compound & space group & method & nearest-neighbour bond length d(Ru–Si) [Å] & nearest-neighbour bond length d(Hf–Si) [Å] \\
\hline
Hf2RuSi2 & C2/m & r2SCAN & 2.32 & 2.70 \\